Calculated properties

1L Al<sub>2</sub>S<sub>2</sub>Se (α-In<sub>2</sub>Se<sub>3</sub> prototype, bottom→top S-Al-Se-Al-S), polar initial geometry, 4-coordinated metal lower and 6-coordinated metal upper, then relaxed / HSE06 on r2SCAN+rVV10 geometries (remark: not checked against measurements; another form is lower than the polar one) / valence band maximum relative to the vacuum above (at Γ) -7.235 eV / conduction band minimum relative to the vacuum above (at M) -5.044 eV
6-layer MoS<sub>2</sub> in AbA BcB AbA CaC BcB CaC stacking, atomic planes listed from the bottom, A/B/C for anions and a/b/c for cations / rev-vdW-DF2 with spin-orbit coupling (remark: not checked against measurements) / valence band maximum relative to the vacuum above (at Γ) -5.444 eV / share of the valence band maximum on layer 1 from the bottom 10 % / share of the valence band maximum on layer 2 from the bottom 42 % / share of the valence band maximum on layer 3 from the bottom 34 % / share of the valence band maximum on layer 4 from the bottom 11 % / share of the valence band maximum on layer 5 from the bottom 2 %
2D Al<sub>2</sub>O<sub>3</sub> monolayer of the α-In<sub>2</sub>Se<sub>3</sub> structure type, polar initial geometry, 4-coordinated metal lower and 6-coordinated metal upper, then relaxed / DFT (r2SCAN) (remark: not checked against measurements; another form is lower than the polar one) / valence band maximum relative to the vacuum above -9.052 eV
5-layer stack of H-MoTe2 in AbA CaC AbA BcB CaC stacking, atomic planes listed from the bottom, A/B/C for anions and a/b/c for cations / HSE06 on r2SCAN+rVV10 geometries (remark: not checked against measurements) / valence band maximum relative to the vacuum above (at K) -5.208 eV / share of the valence band maximum on layer 1 from the bottom 0.00 % / share of the valence band maximum on layer 2 from the bottom 0.00 % / share of the valence band maximum on layer 3 from the bottom 0.00 % / share of the valence band maximum on layer 4 from the bottom 1 % / share of the valence band maximum on layer 5 from the bottom 99 %
bilayer with ZrS<sub>2</sub> below and SnSSe above, AbC BaC stacking, SnSSe layered S-Sn-Se from the bottom, stacking order: bottom → top, anions: uppercase, in-plane lattices: strained to match / rev-vdW-DF2 (remark: not checked against measurements) / valence band maximum relative to the vacuum above -6.014 eV / conduction band minimum relative to the vacuum above -5.299 eV
bilayer of H-WSTe (Te-W-S from the bottom) on H-WSTe (S-W-Te from the bottom) in AbA BcB stacking, atomic planes listed from the bottom, A/B/C for anions and a/b/c for cations / rev-vdW-DF2 (remark: not checked against measurements) / valence band maximum relative to the vacuum above -5.937 eV / conduction band minimum relative to the vacuum above -4.853 eV
antiparallel bilayer of boron phosphide in Ab Cb stacking, atomic planes listed from the bottom, A/B/C for anions and a/b/c for cations / DFT (LDA) (remark: not checked against measurements) / valence band maximum relative to the vacuum above -5.351 eV / conduction band minimum relative to the vacuum above -5.086 eV
an α-In2Se3-type monolayer of AlGaS2Se (S-Al-Se-Ga-S from the bottom), relaxed from a polar start, fourfold metal below and sixfold above / DFT (LDA) (remark: not checked against measurements; another form is lower than the polar one) / valence band maximum relative to the vacuum above -6.293 eV / conduction band minimum relative to the vacuum above -5.426 eV